First-principles data

| compound | case | method | remark | result |
|---|---|---|---|---|
| SeH⁻ + F dissociation channel of electron attachment to an isolated SeHF molecule | - | PBE0-D3(BJ)//ωB97X-D3(BJ) | not checked against measurements | thermodynamic threshold energy at 0 K 1.11 eV |
| the aqueous equilibrium [Ru(C4H5O6)(H2O)4]²⁺ ⇌ [Ru(C4H4O6)(H2O)4]⁺ + H⁺ | ligand, in any protonation state: L-tartrate | LC-ωPBE-D3(BJ)/SMD//B3LYP-D4 with no outer waters and a literature proton hydration energy | the same calculation in ωB97M-V/SMD missed its lab check; the method's mean absolute error on like measurements is 4.1 log units | acid dissociation exponent at 25 °C -4.5 |
| β-Si3N4(0001) surface with 6.0 NH2 and 6.0 NH groups per nm² | etch step (*N)2(*NH)Si(NH2) + HI(g) → (*N)2(*NH)SiI + NH3(g) (HI replacing NH2), 1.50 nm² cell | r²SCAN+rVV10 | not checked against measurements | overall reaction energy, separated reactants to separated products -0.32 eV; reaction energy from the separated reactants to the adsorbed products, before desorption -0.61 eV; ΔE_des of the gaseous product 0.29 eV |
| monoclinic HfO2 | C at an interstitial site, net spin 0 μB at charge +4 and 1 μB at charge +3, in a metastable form at charge +3 | HISS | one charge is never the lowest (negative U); the carrier changes its orbital on the way; such barriers missed their lab check, and real ones can be far lower | activation barrier for capture of an electron at charge +4, Marcus model 0.00 eV |
| initial complex formed between NiCl2 and SiH4 in the gas phase before the oxidative-addition step that yields NiH(SiH3)Cl2 | triplet | r²SCAN-D4//ωB97X-D3(BJ) | not checked against measurements | 298 K enthalpy referenced to the isolated reactants -30.9 kJ/mol |
| freestanding (110)-oriented ZrO2 thin film 8 cation layers thick, cut from the ferroelectric orthorhombic Pca2_1 phase | polar axis c, with 3 HCl taken up on each face per 37 Å² cell | r²SCAN+rVV10 | not checked against measurements | bulk-normalized polar displacement at the slab center (component along the bulk polarization) 89 %; magnitude of the in-plane cation–anion polar displacement at the film center 0.256 Å; magnitude of the relative cation–anion displacement along the surface normal in the middle of the slab 0.000 Å |
| Ta-terminated rock-salt TaN(111) barrier layer of 3 atomic planes between fcc Ir(111) leads | listed from the bottom up, matched at 4:3:4 surface cells, strained by up to 0.7%, each crystal's close-packed rows turned from the last one's by 30° then 30°, the two leads aligned | DFT (r2SCAN) | an idealized interface | electrons lost per unit area by the lower Ir (Bader analysis, negative if gained) -7.6 e/nm²; net sheet charge density of the TaN (Bader partitioning) 15.2 e/nm²; σ_Bader(Ir, top) -7.6 e/nm² |
| non-crystalline In–Ga–Zn oxide with [In]:[Ga]:[Zn] = 1:3:2 | O atom (bonded to 2 Ga and 1 Zn; 2.85 Å from the defect) at an O vacancy holding one H (charge -1; as H on metal; the missing O was bonded to 3 Ga; nearest metals Ga at 1.6 Å, Ga at 1.8 Å, Ga at 2.1 Å, Ga at 3.4 Å and Ga at 3.6 Å) | DFT (r2SCAN) | such values missed their lab check; a learned potential made the glass; metals trap two of the electrons, and in HSE06 such forms are almost never as stable as charge +1 | ¹⁷O NMR quadrupolar coupling parameter C_Q 4.66 MHz; EFG tensor asymmetry 0.29 |